| Compound | Space group | System | Theory | Remark | Result |
|---|---|---|---|---|---|
| RuAl(110) slab with Al/Ru termination and a CO adsorbate layer | - | slab cell with a surface area of 1.01 nm² | rev-vdW-DF2 | not checked against measurements | integral adsorption energy per adsorbate at 11.8 nm⁻² (negative if bound) -1.77 eV; integral adsorption energy per adsorbate at 12.8 nm⁻² (negative if bound) -1.62 eV |
| GaP | F-43m | interstitial Zn at the Ga core of the 30° Shockley partial, Burgers vector 1/6⟨112⟩, line along ⟨110⟩, glide plane (111), core structure: glide set, with its core atoms paired along the line, one defect per 15.4 Å of line | HSE06 on r²SCAN geometries | the same calculation in r2SCAN missed its lab check in Si | dislocation binding energy with the Fermi level at the middle of the band gap, positive if attractive, defect charge +2 in the bulk and 0 at the dislocation core 1.46 eV; binding energy to the dislocation in charge state +2 (positive = attractive) 1.42 eV; binding energy to the dislocation in charge state 0 (positive = attractive) 1.75 eV |
| OZn | - | Na–Ag complex (NaZn–AgZn), ground-state structure at each charge state q | hybrid DFT (HSE06) | not checked against measurements | relaxation volume in charge state -1 with the Fermi level at the valence band maximum 11.2 Å3; V_rel (q = -1, EF = CBM) 8.6 Å3; rate of change of the formation energy with equibiaxial tensile strain in (001), charge -1, Fermi level at the top of the valence band -106 meV/%; strain derivative of the defect formation energy for uniaxial stress along [100] (tensile strain positive), charge state -1, EF at the VBM, minimum over defect orientations -34 meV/%; max. dE_f/dε over orientations (uniaxial stress ∥ [100], tensile ε > 0, q = -1, EF = E_VBM) -28 meV/% |
| HfO2 | #29 | W-for-Hf substitution (WHf), total spin moment of 0 μB in the -4 charge state and 1 μB in the -5 charge state | HISS + one-dimensional multiphonon theory with HSE06 coupling | one charge is never the lowest (negative U); an unsure charge correction; the repulsion is overstated; such values missed their lab check badly, and real capture can be far faster | σn (direct multiphonon, 300 K, q = -4) 9.2e-23 cm² |
| HfO4Si | #141 | Bi-for-Hf substitution (BiHf), defect charge 0, total spin 1/2, point symmetry close to D2d | r²SCAN on HSE06 geometries | - | net spin magnetization summed over all Bi sites 0.25 electrons; net spin magnetization summed over all Hf sites -0.01 electrons; net spin magnetization summed over all O sites 0.73 electrons; net spin magnetization summed over all Si sites 0.02 electrons |
| wurtzite GaN | P63mc | Al on Ga's site next to interstitial N, in its lowest form at each charge | hybrid DFT (HSE06) | it may have changed its form; not checked against measurements | E_form(ε_biax = +2%) − E_form(ε_biax = 0), (001) plane, q = 0 -411 meV |
| amorphous GaZnO_x (Ga/Zn = 1/1) | - | O atom (bonded to 2 Ga and 2 Zn; 3.59 Å from the defect) at an O vacancy holding one H (charge -1; as H on metal; the missing O was bonded to 2 Ga and 1 Zn; nearest metals Zn at 1.7 Å, Ga at 1.9 Å, Zn at 2.5 Å, Zn at 3.0 Å and Ga at 3.1 Å) | HSE06 on r²SCAN geometries | such values missed their lab check; a learned potential made the glass; metals trap two of the electrons; includes a lasting rearrangement of the glass | ¹⁷O C_Q 2.87 MHz |
| rhombohedral BaO3Ti | - | vanadium-for-Ba substitution | hybrid DFT (HSE06) | this charge state isn't settled | d_min(V–O), q = +3 1.77 Å; displacement of V from the lattice site in charge state +3 1.17 Å; d_min(V–O), q = +2 1.83 Å; displacement of V from the lattice site in charge state +2 1.24 Å; d_min(V–O), q = +1 1.95 Å; displacement of V from the lattice site in charge state +1 1.14 Å |
| otherwise H-passivated Si(001)-(2×1) surface | - | band of the symmetric Ge-H stretch of GeH3 bonded to Ge (one mode per cell) at the reacting site after the step Ge2H6(g) → Ge2H5* + H* (at the two atoms of one dimer (bare Si and bare Ge)), 2.4 nm² per periodic cell | r²SCAN+rVV10 | not checked against measurements; the product may have lower forms | infrared intensity per cell for polarization perpendicular to the surface 1.3 km/mol |
| bare Ti(0001) substrate | - | ordered monolayer of the amine C6H7N (R-NH2 → RNH2*, R = phenyl), 3.85 molecules/nm², 2 per cell | BEEF-vdW on rev-vdW-DF2 geometries | this kind of calculation missed its lab check; r2SCAN+rVV10's magnetism here may be an artefact; such changes were mostly too negative; not every molecule is bonded to the surface; a ring has leant over, and binds through its carbons; without spin, though the layer may be magnetic | work function shift relative to the uncoated surface -1.21 eV |
| near-interface oxygen interstitial in SiO2/4H-SiC(11-20) | - | 1.0 Å inside a-SiO2 from interface 2, Si coordination number 2 (q = +2) and 2 (q = -2) | hybrid DFT (HSE06) | one site in one model; the defect moves or rebonds away from this site; its depth differs with its charge | net magnetic moment (spin only) in charge state +2 0.00 μ_B; O–Si bond length, the shortest bond of the O atom, in charge state +2 1.618 Å; q_IAO(O), charge state +2 -0.87 e |
| SiH3CH3* dissociation to SiH2CH3* + H* on the (10-12) face of Si-terminated TaSi2 carrying 7.9 CH3 per nm² | - | slab cell with a surface area of 1.53 nm² | harmonic transition-state theory on RPBE//rev-vdW-DF2 | the layer has a lower arrangement that the search missed; the surface itself rearranges; counts from the reactant's rearranged layer; the top may be too high, as its layer is in a higher form than the reactant's; only an estimate, as no saddle converged | log10 γ (reaction probability per gas-phase collision with the surface, no blocking by the layer, 300 °C) -14.6 |